First-principles data

According to r2SCAN, dissolved Pt in C1 Nb1 in Fm-3m (element-rich limits at μ_i = μ_i(pure element) or where a vacancy formation energy reaches zero, other compounds neglected) (remark: this method missed its lab check; this route is in doubt) has an equilibrium activation energy of diffusion by Nb vacancies, from its most stable site (Nb-rich) of 7.23 eV, an equilibrium activation energy of diffusion by C vacancies, from its most stable site (Nb-rich) of 3.15 eV, an equilibrium activation energy of diffusion by Nb vacancies, from its most stable site (C-rich) of 7.04 eV and an equilibrium activation energy of diffusion by C vacancies, from its most stable site (C-rich) of 3.21 eV.